Calculated properties

At the r2SCAN+rVV10 level, the (103) surface of SrBi2Ta2O9 (space group I4/mmm) shows a surface energy σ of 1.3 J m⁻².
At the r2SCAN level, a (001) slab of BErNiRh2 (space group P4/mmm) (NM calculation) shows a surface energy σ of 2.3 J m⁻².
At the r2SCAN+rVV10 level, a (101) slab of Be2F7LiNa2 (space group P-42_1m) shows a surface energy σ of 0.5 J m⁻².
At the r2SCAN level, a (221) slab of Fe3Zr (space group Pm-3m) shows a surface energy σ of 1.4 J m⁻².
At the r2SCAN level, the (001) surface of Al2SiO5 (space group I41/amd) shows a surface energy σ of 1.5 J m⁻².
At the r2SCAN level, a (31-1) slab of Mg2NiO8Ta2 (space group C2/c) shows a surface energy σ of 1.3 J m⁻².
Experiment gives Co (β (HCP), P63/mmc) a mean surface energy of 2.1 J/m². According to r2SCAN, a (10-11) slab of hcp cobalt (space group P6_3/mmc) has a surface energy σ of 2.5 J m⁻².
According to r2SCAN, the (100) surface of GaCrO3 (space group C2/m) has a surface energy σ of 1.0 J m⁻².
According to r2SCAN+rVV10, a (10-17) slab of AuBi3 (space group R-3m) has a surface energy σ of 0.6 J m⁻².
According to r2SCAN, a (101) slab of Ba2La2O5 (space group Pnma) has a surface energy σ of 0.7 J m⁻².
When TiO2 (rutile, P42/mnm) is measured, the mean surface energy is 2.2 J/m² (calorimetry). At the r2SCAN level, a (111) slab of columbite titanium dioxide shows a surface energy σ of 1.1 J m⁻².
According to r2SCAN+rVV10, a (121) slab of Ge4Ni4Sc3 (space group Immm) (NM calculation) has a surface energy σ of 1.7 J m⁻².
At the r2SCAN level, the (103) surface of HfO2 (space group P42/nmc) shows a surface energy σ of 1.4 J m⁻².
According to r2SCAN, a (111) slab of AgCuIn10S16 (space group P-4m2) has a surface energy σ of 0.5 J m⁻².
At the r2SCAN level, the (114) surface of Pr3Cu4Si4 (space group Immm) shows a surface energy σ of 1.3 J m⁻².
At the r2SCAN+rVV10 level, a (132) slab of ordered CdSe0.2S0.8 (space group I-4) shows a surface energy σ of 0.6 J m⁻².
At the r2SCAN+rVV10 level, a (100) slab of Li4Pt3Zn2 (space group Cccm) shows a surface energy σ of 1.1 J m⁻².
At the r2SCAN+rVV10 level, the (211) surface of chalcopyrite CdGeP2 (space group I-42d) shows a surface energy σ of 0.9 J m⁻².
According to r2SCAN, the (10-10) surface of La3Pd2In3 (space group P-62m) has a surface energy σ of 1.0 J m⁻².
According to r2SCAN+rVV10, a (112) slab of LiSbYb (space group Pnma) has a surface energy σ of 1.0 J m⁻².
At the r2SCAN+D4 level, the (100) surface of W2O3I4 (space group C2/m) shows a surface energy σ of 0.1 J m⁻².
According to r2SCAN+rVV10, the (010) surface of InSiS3 (space group P1) has a surface energy σ of 0.5 J m⁻².
At the r2SCAN level, a (100) slab of C2HfZr2 (space group Fddd) shows a surface energy σ of 1.9 J m⁻².
At the r2SCAN level, a (210) slab of ordered CdGeAs1.5P0.5 (space group C2) shows a surface energy σ of 0.6 J m⁻².
At the r2SCAN level, a (111) slab of BOs6Pa2 (space group Fm-3m) shows a surface energy σ of 2.6 J m⁻².
At the r2SCAN level, a (100) slab of forsterite (magnesium orthosilicate) (space group Pnma) shows a surface energy σ of 1.2 J m⁻².
At the PBEsol level, the (11-20) surface of Zr3O (space group R-3c) shows a surface energy σ of 2.0 J m⁻².
According to r2SCAN, the (20-1) surface of NaLiZn3O4 (space group Cm) has a surface energy σ of 0.8 J m⁻².
According to r2SCAN+rVV10, a (001) slab of Al4O8Si (space group C2/m) has a surface energy σ of 1.4 J m⁻².
According to r2SCAN+rVV10, a (013) slab of AsLiSr (space group Pnma) has a surface energy σ of 0.9 J m⁻².
According to r2SCAN, a (100) slab of Hf6In2N (space group Fm-3m) has a surface energy σ of 1.7 J m⁻².
At the r2SCAN level, the (130) surface of CsNdHgSe3 (space group Cmcm) shows a surface energy σ of 0.3 J m⁻².